DFT results

r2SCAN+rVV10 gives RuAuF₇ [P2₁/m, No. 11] a calculated density of 5.36 g/cm^3, a decomposition energy (negative if stable) of 16 meV/atom and a cohesive energy (E_coh) of 3.49 eV/atom.
r2SCAN gives IrBaRa₂O₆ [I4/m, No. 87] (remark: the magnetic order is undecided) a maximum atomic magnetic moment μ_max of 1.20 Bohr magnetons, a saturation magnetization of 0.04 T and a FM stabilisation energy against the most favourable competing order of -30 meV per magnetic atom.
r2SCAN gives Ni2CoS6 [P21/c] a calculated min. direct gap of 0.29 eV.
r2SCAN+rVV10 predicts that Lu2MnO3(CN2) [P-6m2] has an atomic volume of 13 Å³ per atom.
r2SCAN gives W₃Te [P4/nmm, No. 129] a magnetic moment per atom of 0.0 μB per atom.
r2SCAN+rVV10 predicts that FeTlTe₂ [Fdd2, No. 43] has a shear modulus μ of 11 GPa and a modulus of elasticity in tension of 28 GPa.
r2SCAN predicts that GaCuMnLi [F4̄3m, No. 216] has a bulk modulus B_0 of 89 GPa.
Experiment gives FeTe2 (Pnnm) a band gap of 0.92 eV (thermal gap). r2SCAN+DMFT at 600 K with a fixed double counting, paramagnetic predicts that FeTe₂ [C2/m, No. 12] (double counting: fixed, bands: r2scan, kelvin: 600) has a paramagnetic DMFT band gap of 0.0 eV.
r2SCAN+rVV10 gives Fe₃CrAs₃ [Cc, No. 9] a calculated density of 6.89 g/cm^3, a decomposition energy (negative if stable) of 250 meV/atom, a cohesive energy (E_coh) of 3.90 eV/atom and a DOS at the Fermi level of 0.41 per eV per atom.
r2SCAN+U+rVV10 gives K2Fe2Cl7 [Imma] an enthalpy of formation of -1.5 eV/atom.
r2SCAN+U gives CuZnMnGaO4 [I-4] (remark: the magnetic order is undecided) a maximum atomic magnetic moment μ_max of 4.07 Bohr magnetons and a FM stabilisation energy against the most favourable competing order of 0.0 meV per magnetic atom.
r2SCAN gives Na2NiN [P-3m1] a shear modulus μ of 29 GPa and a modulus of elasticity in tension of 74 GPa.
r2SCAN+rVV10 gives Nb2VSe9 [P-1] an atomic volume of 21 Å³ per atom.
r2SCAN predicts that the (210) surface of Fe6CoPt [Pm-3] has a work function Φ of 4.4 eV.
r2SCAN gives B₅C₃₆N₅ [P1, No. 1] a shear modulus μ of 106 GPa and a modulus of elasticity in tension of 255 GPa.
r2SCAN predicts that Li4CoFeS4 [I-4] has a magnetic moment per atom of 0.1 μB per atom.
r2SCAN+U predicts that ScFeZn₂O₅ [Pm, No. 6] has an atomic volume of 12 Å³ per atom.
HSE06 gives OsBiO₄ [P1̄, No. 2] a calculated energy band gap of 1.8 eV.
r2SCAN gives MgTi4Mn2 [R-3m] a maximum atomic magnetic moment μ_max of 3.84 Bohr magnetons, a saturation magnetization of 0.00 T, an absolute DOS spin polarization at E_F of 0.00 % and a FM stabilisation energy against the most favourable competing order of -96 meV per magnetic atom.
r2SCAN gives Hf₂AlO₃ [P1̄, No. 2] a calculated density of 9.04 g/cm^3, a decomposition energy (negative if stable) of 116 meV/atom, a cohesive energy (E_coh) of 7.00 eV/atom and a DOS at the Fermi level of 0.11 per eV per atom.
r2SCAN+U predicts that Ru₃Fe₅O₁₅ [P6₃22, No. 182] has a magnetic moment per atom of 0.0 μB per atom.
r2SCAN gives GeIrO₃ [P1̄, No. 2] an enthalpy of formation of -1.3 eV/atom.
r2SCAN+rVV10 predicts that Bi₂GeSe₅ [C2/c, No. 15] has a calculated energy band gap of 1.1 eV.
r2SCAN gives NbYO₃ [Pnma, No. 62] a calculated energy band gap of 0.3 eV.